Computed values

Q: What does PBEsol give for Hf4ZrRh in P4/mmm?
A: The B0 is 126 GPa.

Q: What does PBEsol give for Rh3Ni in No. 69 (remark: doubtful: it relaxed to a cell whose proportions differ from the given one's by over 8%)?
A: The B0 is 271 GPa.

Task: estimate the PBEsol result for VRh2Ga in No. 123.
Answer: B0 235 GPa

Task: estimate the PET-OMat-S (machine-learned potential) result for Ta6MnFeIr8 in Immm.
Answer: B0 237 GPa